DFT results

InGaZnO4 in the amorphous phase, O atom (bonded to 3 Ga; 3.67 Å from the defect) at an O vacancy holding one H (charge +1; as H on metal; the missing O was bonded to 1 In and 2 Ga; nearest metals Ga at 1.9 Å, Ga at 2.1 Å, In at 2.3 Å, Zn at 2.8 Å and Zn at 3.1 Å) by r²SCAN (remark: not checked against measurements; a learned potential made the glass; includes a lasting rearrangement of the glass; without the cell's charged background, about 0.2 eV higher per unit of positive charge; with the core hole its sign may differ) -> O 1s binding energy shift without final-state effects, relative to the O average in the defect-free film -0.20 eV, O 1s binding energy shift without final-state effects, relative to the same atom in the absence of the defect -0.28 eV